Simulation summary

We ran r2SCAN on Pb5SnS5Se (P3m1, trigonal) (under biaxial strain of +2.4% in the (0001) plane) and found that its lowest optical phonon at the zone centre (negative if imaginary) is -63.74 cm⁻¹.

We ran PBEsol on CaCo2SiSb (I4mm, tetragonal) and found that its density of states within about 0.2 eV of the Fermi level is 0.624 states/eV per atom, its shear modulus (Hill average) is 58.50 GPa, its Young's modulus (Hill average) is 147.2 GPa, its elastic constant C11 is 179.5 GPa, its elastic constant C12 is 58.59 GPa and its elastic constant C13 is 74.90 GPa.

We ran r2SCAN on CsKTeBr4I2 (I-4m2, tetragonal) and found that its formation energy is -1.22 eV/atom.

We ran vdW-DF3-opt1 on Pt5CdP (P4/mmm, tetragonal) and found that its formation energy is -0.35 eV/atom.

We ran PET-MAD-S 1.6+D3(BJ) (machine-learned potential) on Na3H2At (I4/mmm) and found that its formation energy is -0.63 eV/atom.

We ran r2SCAN on TaNb (Fd-3m, cubic) (remark: without LO-TO splitting) and found that its highest zone-center phonon frequency is 203 cm-1.

When Ti2Mo2CN (Imm2) is calculated with r2SCAN, the volume is 12.5 Å³/atom.

We ran r²SCAN+D4 on BeCN2 (I-42d, tetragonal) and found that its static dielectric constant is 6.5.

We ran HSE06 on zinc orthosilicate-III (Pnma, orthorhombic) (under biaxial strain of -1% in the (010) plane) and found that its theoretical band gap is 4.71 eV. Experimentally, unstrained Zn2SiO4 (willemite, R-3) has a band gap of 5.4 eV.

We ran HSE06 on Cu2Ge4Sb5As (Cm) and found that its volume is 26.7 Å³/atom.

We ran PET-OMat-S (machine-learned potential) on CoCu3 (R-3m, rhombohedral) (in the CoPt3 lattice) (remark: without LO-TO splitting) and found that its highest zone-center phonon frequency is 157 cm-1.

When Mn2CrSn (F-43m) is calculated with r2SCAN (remark: without LO-TO splitting), the highest zone-center phonon frequency is 210 cm-1.